Calculated properties

| Compound | Symmetry | System | Functional | Remark | Result |
|---|---|---|---|---|---|
| Mg3ScNi4 | P4/mmm | - | LDA | doubtful: the average over energy may be far from the value at the Fermi level itself, and can even change the other way | density of states within about 0.4 eV of the Fermi level 0.535 states/eV per atom |
| PdAl2 | Fm-3m | Hg substituting for Al, 1 in 32 | PBEsol | doubtful | substitution energy 1.11 eV |